Calculated properties

At the PBEsol level, V migration by the interstitial mechanism in rutile SnO2 [P42/mnm] (path: the lowest for long-range travel along one line, charge +3) (remark: not checked against measurements) shows an E_mig of 0.71 eV and a migration volume (positive if pressure raises the barrier) of 4.1 Å³.
According to harmonic transition-state theory on r²SCAN+rVV10//rev-vdW-DF2, the reaction Co(iPr-dad)2* → Co(iPr-dad)* + iPr-dad* on Co/Si-terminated CoSi(100) precovered with 20.5 Co per nm² (1.56 nm² cell, iPr-dad: 1,4-diisopropyl-1,4-diazabutadiene) (remark: the same calculation in rev-vdW-DF2 missed its lab check on clean surfaces' barriers; the energy of spin polarization is rev-vdW-DF2's; the barrier may be far too high, as the path may not begin at the reactant's lowest pose; the surface itself rearranges; DFT didn't follow the whole path; the slab's lower magnetic state isn't used; may be too fast, as any rise to the separated fragments isn't counted; may be off by tenths of an eV, from the treatment of spin) has a decadic logarithm of the forward rate coefficient in s⁻¹ at 200 °C of -22.2, a decadic logarithm of the forward rate coefficient in s⁻¹ at 300 °C of -16.1 and a decadic logarithm of the forward rate coefficient in s⁻¹ at 400 °C of -11.9.
At the G0W0@ωB97X-D3(BJ)//ωB97X-D3(BJ) level, gaseous Zr(OH)3 (name: trihydroxozirconium) (remark: not checked against measurements) shows an ionization energy of occupied level 1, counted from the highest, degenerate levels grouped of 6.4 eV, an ionization energy of occupied level 2, counted from the highest, degenerate levels grouped of 11.4 eV, an ionization energy of occupied level 3, counted from the highest, degenerate levels grouped of 12.0 eV, an ionization energy of occupied level 4, counted from the highest, degenerate levels grouped of 16.3 eV, an ionization energy of occupied level 5, counted from the highest, degenerate levels grouped of 17.0 eV and an ionization energy of occupied level 6, counted from the highest, degenerate levels grouped of 29.6 eV.
According to r²SCAN+rVV10, a 6-atom Bi cluster on bare β-Si3N4(0001) (lowest heaped or upright form) (remark: the surface is metastable, as it has a lower form) has a smallest Bi-Bi separation within the cluster of 3.00 Å, a shortest bond length to surface N of 2.19 Å, a qB(cluster) of 2.28 e, a cluster-projected net spin moment, Hirshfeld scheme of 0.0 Bohr magnetons and an adhesion energy relative to the free cluster frozen in its supported geometry (positive = bound) of 13.20 eV.
According to rev-vdW-DF2, the reaction RhO(EtCp)* → RhO* + (EtCp)* on Rh(211) has a Rh–C distance in the transition state, breaking bond of 3.50 Å, a magnitude of the TS imaginary frequency with the slab atoms held fixed of 52 cm⁻¹ and a change in forward activation energy on including zero-point energy of 0.00 eV.
According to r²SCAN-D4//rev-vdW-DF2, gaseous Ti2(iPr-amd)2Cl6 in the saturated vapor over solid Ti2(iPr-amd)2Cl6 (molecular crystal, sp. gr. P21/c, Z(primitive) = 2) (remark: the same calculation in rev-vdW-DF2 missed its lab check on differences between like compounds; melting and decomposition are ignored; this method overstates metal-organics' vapor pressures, on average over tenfold) has a yi at T_sat(1 Torr) of 6.6e-09.
According to r²SCAN+rVV10, the Re_2 cluster on α-cristobalite SiO2(101) (2.4 OSiMe3/nm², 2.4 OH/nm²) (most stable horizontal arrangement) (remark: may include a change of the surface itself; an atom lies within the surface) has a smallest Re-Re separation within the cluster of 2.08 Å, a shortest bond length to surface O of 2.33 Å, a qB(cluster) of 0.17 e, a cluster-projected net spin moment, Hirshfeld scheme of 1.8 Bohr magnetons and an adhesion energy relative to the free cluster frozen in its supported geometry (positive = bound) of 1.00 eV.
At the ωB97M-V//r²SCAN+rVV10 level, the ligand transfer F* + AlCl3 → Cl* + AlFCl2, which hands Cl to a top Mg atom (originally bonded to 5 F) on MgF2(110) (1.58 nm² cell) (remark: not checked against measurements; the ligand ends on another atom) shows an overall reaction energy, separated reactants to separated products of 0.09 eV.
At the ωB97M-V//ωB97X-D3(BJ) level, gaseous SbMe2(NiPr2) (name: (diisopropylamido)dimethylantimony) (remark: not checked against measurements) shows a vertical ionization energy of 7.37 eV.
At the PBE0-D4//rev-vdW-DF2 level, Cu4(C3H9O3P)4(O2CCF3)4 (solid, SMILES for C3H9O3P: COP(OC)OC) (type: molecular crystal, space group: P-1, Z (primitive): 2, model: ordered (actual crystal disordered)) (remark: the same calculation in rev-vdW-DF2 missed its lab check on differences between like compounds; melting and decomposition are ignored; this method overstates metal-organics' vapor pressures, on average over tenfold) shows a log10 of the 125 °C saturation vapor pressure in Pa of 0.5.
At the rev-vdW-DF2 level, CO-precovered Mo(110) (10.7 CO per nm²) with adsorbed MoO2Br2 (surface cell area 1.12 nm²) (remark: this method missed its lab check on clean surfaces; it may split as it lands) shows a binding energy to the surface (negative if bound) of -1.32 eV and a change in E_ads with respect to the pristine surface (positive = less strongly bound) of 4.11 eV.
At the CCSD(T) with measured sublimation enthalpies and rev-vdW-DF2's formation energy of the solid level, the reaction Ni(CH2CHCH2)2(g) + 2 SiH2I2(g) → NiSi(s) + SiI4(g) + 2 C2H4(g) + C2H2(g) + 2 H2(g) shows a 298 K reaction enthalpy of 0.39 eV.
According to rev-vdW-DF2, the band of the O-H stretch of OH bonded to Ga (one mode per cell) at the reacting site before the step O-HfCl3* + H2O → O-HfCl2(OH)* + HCl (earlier: HfCl4 binds at O-H and loses Cl as HCl) on amorphous InGaZnO4 with a surface OH density of 6.9 nm⁻² (cell area 1.2 nm²) (remark: one small patch, and a learned potential made the glass; other bonds also changed, which the equation doesn't show) has an avg. bond length (stretching bonds) of 0.974 Å.
According to r²SCAN with half a core hole, an O atom (neighbours Ga at 1.84 Å (which has 4 O), Ga at 1.86 Å (5 O), Zn at 1.92 Å (5 O)) in amorphous mixed oxide of indium, gallium and zinc in the atomic proportions 2:3:1 (undefected host, quenched structure no. 2, broadening width 1 eV, energies corrected to reproduce the experimental peak in ZnO) (remark: not checked against measurements; a learned potential made the glass) has a peak absorption cross section at the oxygen K edge (1st peak out of 2) of 0.91 Mb and a maximum cross-section σ_max of O K-edge absorption peak 2 of 2 of 1.31 Mb.
At the B3LYP-D4/C-PCM level, the intermediate in the aqueous cleavage of the Si-O bond of Si(OSiH3)2(O⁻)-OSiH3 (a cluster model of SiO2 in an alkali) by water (3 further explicit waters, in pure water, associative path; at this point: adduct) shows a Si–O_LG distance (LG: leaving group) of 1.794 Å.
According to r2SCAN, an O atom (bonded to 1 In, 1 Ga and 1 Zn; to 2 In, 1 Ga and 1 Zn without the defect; 3.19 Å from the defect) at an O vacancy (charge +2; the missing O was bonded to 2 In and 1 Zn; nearest metals In at 2.2 Å, In at 2.3 Å, Zn at 2.5 Å, Zn at 2.9 Å and Ga at 3.5 Å) in amorphous mixed oxide of indium, gallium and zinc in the atomic proportions 2:1:2 (remark: such values missed their lab check; a learned potential made the glass) has a ¹⁷O quadrupolar coupling constant C_Q of 4.41 MHz and an asymmetry parameter η of the electric field gradient tensor of 0.74.